First-principles data

crystal & space group & system & theory & result \\
\hline
Mo & Im$\bar{3}$m & interstitial B paired with Al substituting for Mo, 108-site supercell, 3.51 Å apart, sharing 2 host neighbours, B beside 6 Mo & r2SCAN & relaxation volume change ΔV$_{rel}$ on pairing 0.0 Å3; greatest distance moved by a host atom 0.42 Å; Bader charge on Al 1.03 e; shortest aluminum-molybdenum distance 2.76 Å; off-center displacement of Al 0.01 Å; Bader charge on B -1.00 e \\
Ru & P6$_3$/mmc & interstitial O paired with Cu substituting for Ru, 96-site supercell, 1.80 Å apart, sharing no host neighbours, O beside 3 Ru & r2SCAN & relaxation volume change ΔV$_{rel}$ on pairing -1.3 Å3; greatest distance moved by a host atom 0.19 Å; Bader charge on Cu 0.27 e; shortest copper-ruthenium distance 2.43 Å; off-center displacement of Cu 0.41 Å; Bader charge on O -0.96 e \\